Simulation summary

Compound, Case, Method, Remark, Result
bare Si(001)-(2×1) surface with rebonded SB steps, "reaction SiH4(g) → SiH3* + H* (dissociative adsorption) at two neighbouring rebonded atoms at a step's foot (bare Si and bare Si), slab model with a 4.73 nm² lateral cell", transition-state theory on r2SCAN+rVV10, "this method missed its lab check on barriers; the steps were kept buckled, though a level form with spins is lower in some methods", log10 of the rate coefficient in s⁻¹ for crossing the barrier out of the adsorbed state at 800 °C 11.1; log10 of the rate coefficient in s⁻¹ for crossing the barrier out of the adsorbed state at 1000 °C 11.2
α-cristobalite SiO2(101) with 4.9 single silanols per nm², "reaction O-ZrCl3* + H2O → O-ZrCl2(OH)* + HCl (co-reactant's ligand exchange; following O-H* + ZrCl4 → O-ZrCl3* + HCl; the grafted Zr is bonded to one O and one OH of the surface), 1.63 nm² cell", transition-state theory on HSE06-D3(BJ)//r2SCAN+rVV10, r2SCAN+rVV10 missed its lab check on barriers; the products lie above the transition state, log10 of the rate coefficient in s⁻¹ for crossing the barrier out of the adsorbed state at 400 °C 6.9
hydrogen-passivated silicon (001) 2×1 surface having SB steps without rebonded edge atoms, "reaction H* + H* → H2(g) (recombinative desorption) at two neighbouring atoms of a step's edge (Ge-H and Ge-H), slab model with a 4.73 nm² lateral cell", transition-state theory on HSE06-D3(BJ)//r2SCAN+rVV10, "r2SCAN+rVV10 missed its lab check on barriers; a spin crossing wasn't calculated; a state with two lone dangling bonds may have a lower, spin-polarized form", log10 k (k in s⁻¹) at 400 °C -0.6; log10 k (k in s⁻¹) at 600 °C 2.7; log10 k (k in s⁻¹) at 800 °C 4.8; log10 k (k in s⁻¹) at 1000 °C 6.3